NbP(103)/FeAs2(010) interface by r2SCAN+rVV10 (remark: this method failed a lab check: work of separation) -> separation work 1.34 J m-2
SnO(001)/Mg3P2(100) heterointerface by r2SCAN+rVV10 with HSE06 band edges -> valence-band edge of SnO above that of Mg3P2 1.69 eV, conduction-band edge of SnO above that of Mg3P2 -0.30 eV
Ga(010)/TiO2(101) (rutile structure) by r2SCAN+rVV10 -> equilibrium interfacial distance d0 1.69 Å
Pm-3m NiAl(110) on P63/m PrBr3(10-10) by r2SCAN+rVV10 -> shortest interfacial contact distance 2.88 Å, interface dipole (ID) 0.54 eV
Fd-3m MgAl2O4(100) on Fm-3m Au(100) by r2SCAN+rVV10 (remark: this method missed its lab check) -> film material's bulk k-value (static, out-of-plane) 7.88, bulk ε∞ of the film material along the surface normal 2.94
Cs2PaF7(001)/cubic C(100) heterointerface by r2SCAN+rVV10 with HSE06 band edges -> valence-band edge of Cs2PaF7 above that of C -3.34 eV, conduction-band edge of Cs2PaF7 above that of C -2.80 eV
Y(0001)/Sc-terminated ScB2(11−21) (aluminium diboride type) by r2SCAN+rVV10 -> ideal work of separation (W_sep) 2.27 J m-2, metal–substrate work of adhesion Wa (not exceeding 2σ_metal) 2.27 J m-2, equilibrium wetting angle θeq 28 degrees, equilibrium interfacial distance d0 1.96 Å
Cu/diamond(110) contact by DFT-r2SCAN -> areal energy density of the interface 4.51 J m-2
Ti5Te4 on β-Ga2O3(001) by DFT-r2SCAN -> areal energy density of the interface -2.41 J m-2
AgZn/Ge(001) contact by DFT-r2SCAN -> areal energy density of the interface 0.84 J m-2
In0.1875Ga0.8125As0.75Sb0.25/CdS on InP(110) by HSE06+SOC (remark: this method failed a lab check: barrier for electrons) -> conduction-band edge of CdS above that of In0.1875Ga0.8125As0.75Sb0.25 -0.137 eV
Pb(111)/Y2SiO5(001) (X2 oxyorthosilicate type) by r2SCAN+rVV10 (remark: this method failed a lab check: a work of adhesion's change between two substrates) -> ideal work of separation (W_sep) 0.58 J m-2, metal–substrate work of adhesion Wa (not exceeding 2σ_metal) 0.58 J m-2, equilibrium wetting angle θeq 76 degrees
SnO2(110) with an Ir2P(110) overlayer by r2SCAN+rVV10 with HSE06 band edges (remark: this method failed a lab check: a barrier's change between two metals on one substrate) -> n-type SBH -0.04 eV, p-type SBH 2.89 eV
boron replacing silicon at the interface between TiSi(001) and Si(111), areal density 1.95 × 10¹⁴ cm⁻² by DFT-HSE06 (remark: another sort of site lies lower; the contact is strongly strained; a lone dopant may differ; an idealized interface; the same calculation in r2SCAN failed its lab check) -> ΔE vs. main interface site (Si site, Si interior) 0.87 eV, energy at the substitutional site in the third Si atomic layer relative to the main interface site 0.38 eV, dopant energy on the Si lattice site in the second Si atomic layer from the interface, relative to the primary interface site 0.00 eV, energy of the substitutional solute in the first atomic layer on the Si side, relative to the primary interface site 0.13 eV, substitutional impurity energy on the silicon site in the bulk region of TiSi, referenced to the principal interface site 0.74 eV
Mo(110) on SnO2-ended BaSnO3(001) (cubic perovskite structure) by r2SCAN+rVV10 with HSE06 band edges -> n-type SBH -0.60 eV
interface of In0.3125Ga0.6875Sb with In0.25Ga0.75As0.25Sb0.75 grown on InAs(110) by HSE06+SOC -> conduction-band edge of In0.25Ga0.75As0.25Sb0.75 above that of In0.3125Ga0.6875Sb -0.258 eV, valence-band edge of In0.3125Ga0.6875Sb above that of In0.25Ga0.75As0.25Sb0.75 0.213 eV, calculated Eg(In0.3125Ga0.6875Sb) 0.415 eV, calculated Eg(In0.25Ga0.75As0.25Sb0.75) 0.370 eV